First-principles data

Q: What does rev-vdW-DF2//r²SCAN+rVV10 give for AlEt3 adsorbed on hydroxylated monoclinic HfO2(-111), with 2.3 terminal OH and 2.3 bridging OH per nm² (0.76 intact molecules per nm²) (remark: not checked against measurements; counts from the monomer, though the vapour can be largely dimers; a bond of the surface opens)?
A: The adsorption energy (negative if bound) is -1.83 eV.

Task: estimate the r²SCAN+rVV10 result for (benzene)(1,3-cyclohexadiene)ruthenium adsorbed on bare β-Mo2N(001) (0.69 intact molecules per nm²) (remark: this method missed its lab check; partly dissociated, with a bond stretched by over 18%; the surface is metastable, as it has a lower form).
Answer: adsorption energy (negative if bound) -3.07 eV

Task: estimate the HSE06-D3//r²SCAN+rVV10 result for acetylacetone (enol) adsorbed on fluorinated wurtzite ZnO(10-10), with 11.9 F per nm² (0.75 intact molecules per nm²) (remark: not checked against measurements; the surface is metastable, as it has a lower form; at best metastable, as a reacted form is lower in r2SCAN+rVV10; a bond of the surface opens).
Answer: adsorption energy (negative if bound) -1.20 eV

Task: estimate the r²SCAN+rVV10 result for NH3 on Si(111) terminated by one Cl atom per surface Si atom (0.87 intact molecules per nm²) (remark: not checked against measurements).
Answer: adsorption energy (negative if bound) -0.13 eV